Calculated properties

Crystal  Symmetry  Functional  Result  experimental value
Na2ZnO2  Ibam  r2SCAN  average volume per atom 13 Å³/atom  -
Cs3LaCl6  R-3c, rhombohedral  HSE06  calculated minimum direct band gap 6.61 eV; ρ_calc 2.90 g/cm^3; signed distance to the hull of all other phases (positive above) 2 meV per atom  -
CrRuO4  I41md, tetragonal  r2SCAN+U  average volume per atom 10 Å³/atom  -
Cs2LaIO6  R-3m, rhombohedral  r2SCAN+rVV10  calculated band-gap energy 3.0 eV  -
Sr2MnPtO6  Fm-3m, cubic  r2SCAN  ΔE_f -2.1 eV/atom  -
HgSe  Cmcm, orthorhombic  HSE06  calculated minimum direct band gap 2.30 eV  HgSe (F-43m): band gap = 0.0 eV (zero-gap material)
LiFe3OsO8  Cm, monoclinic  r2SCAN  average volume per atom 11 Å³/atom  -
Ca3CdPb2  P-3m1, trigonal  r2SCAN  net spin moment 0.0 μB per atom  -